DFT results

scission of surface-bound CHCCCCH into surface-bound CHCCC and CH on Mo(110) | harmonic transition-state theory on r2SCAN+rVV10//rev-vdW-DF2 (remark: the same calculation in rev-vdW-DF2 missed its lab check on barriers) | log₁₀ of the forward rate constant k_f (s⁻¹) at 200 °C: 8.1 | log₁₀ of the forward rate constant k_f (s⁻¹) at 300 °C: 9.0 | log₁₀ of the forward rate constant k_f (s⁻¹) at 400 °C: 9.7 | 300 °C reverse rate constant per site at unit coverages, log10(k/s⁻¹): 1.1
the reaction SiClI* → SiI* + Cl* on Si-terminated MnP-type RhSi(011) (axes b < a < c) | harmonic transition-state theory on RPBE//rev-vdW-DF2 | log₁₀ of the forward rate constant k_f (s⁻¹) at 200 °C: 9.7 | log₁₀ of the forward rate constant k_f (s⁻¹) at 300 °C: 10.2 | log₁₀ of the forward rate constant k_f (s⁻¹) at 400 °C: 10.6 | 300 °C reverse rate constant per site at unit coverages, log10(k/s⁻¹): 7.7
Br atom transfer from adsorbed SiBrN(CH3)2 to the Si-terminated Mo3Si(110) surface, leaving SiN(CH3)2* | harmonic transition-state theory on RPBE//rev-vdW-DF2 | log₁₀ of the forward rate constant k_f (s⁻¹) at 200 °C: 11.1 | log₁₀ of the forward rate constant k_f (s⁻¹) at 300 °C: 11.6 | log₁₀ of the forward rate constant k_f (s⁻¹) at 400 °C: 12.0 | 300 °C reverse rate constant per site at unit coverages, log10(k/s⁻¹): 13.1
surface reaction cyclo[CH2CH2CH2CH2CH2](ads) → cyclo[CH2CH2CH2CH2CH](ads) + H(ads) on Ru(0001) | harmonic transition-state theory on optB88-vdW//rev-vdW-DF2 (remark: the same calculation in rev-vdW-DF2 missed its lab check on barriers) | log₁₀ of the forward rate constant k_f (s⁻¹) at 200 °C: 5.7 | log₁₀ of the forward rate constant k_f (s⁻¹) at 300 °C: 6.9 | log₁₀ of the forward rate constant k_f (s⁻¹) at 400 °C: 7.7 | 300 °C reverse rate constant per site at unit coverages, log10(k/s⁻¹): 7.0 | log10 of the probability of reaction per surface impingement from the gas at 300 °C: -3.2
CH3NH* → CH3* + NH* on TaN(10-11) (ε phase, N-term.) | harmonic transition-state theory on r2SCAN+rVV10//rev-vdW-DF2 (remark: the same calculation in rev-vdW-DF2 missed its lab check on barriers) | log₁₀ of the forward rate constant k_f (s⁻¹) at 200 °C: -0.6 | log₁₀ of the forward rate constant k_f (s⁻¹) at 300 °C: 1.8 | log₁₀ of the forward rate constant k_f (s⁻¹) at 400 °C: 3.5 | 300 °C reverse rate constant per site at unit coverages, log10(k/s⁻¹): -9.4
C2H2* → 2 CH* on Ni(111) | harmonic transition-state theory on RPBE//rev-vdW-DF2 | log₁₀ of the forward rate constant k_f (s⁻¹) at 200 °C: 1.8 | log₁₀ of the forward rate constant k_f (s⁻¹) at 300 °C: 3.8 | log₁₀ of the forward rate constant k_f (s⁻¹) at 400 °C: 5.2 | 300 °C reverse rate constant per site at unit coverages, log10(k/s⁻¹): 6.2 | log10 of the probability of reaction per surface impingement from the gas at 300 °C: 0.0
reaction AlH2(acac)* → AlH(acac)* + H* on Cu(111), acac: acetylacetonate | harmonic transition-state theory on r2SCAN+rVV10//rev-vdW-DF2 (remark: the same calculation in rev-vdW-DF2 missed its lab check on barriers; the saddle is mainly another motion than the bond's breaking; further bonds break past the saddle) | log₁₀ of the forward rate constant k_f (s⁻¹) at 200 °C: 12.2 | log₁₀ of the forward rate constant k_f (s⁻¹) at 300 °C: 12.5 | log₁₀ of the forward rate constant k_f (s⁻¹) at 400 °C: 12.6 | 300 °C reverse rate constant per site at unit coverages, log10(k/s⁻¹): 10.1 | log10 of the probability of reaction per surface impingement from the gas at 300 °C: 0.0
cleavage of CH2C(C)CH2* into CH2CCH2* and adsorbed carbon on θ-CuAl2(001) terminated by Al | harmonic transition-state theory on optB88-vdW//rev-vdW-DF2 (remark: the same calculation in rev-vdW-DF2 missed its lab check on barriers; the surface itself rearranges; the saddle has no imaginary mode on a rigid slab; a much lower path may exist) | log₁₀ of the forward rate constant k_f (s⁻¹) at 200 °C: -6.5 | log₁₀ of the forward rate constant k_f (s⁻¹) at 300 °C: -3.0 | log₁₀ of the forward rate constant k_f (s⁻¹) at 400 °C: -0.6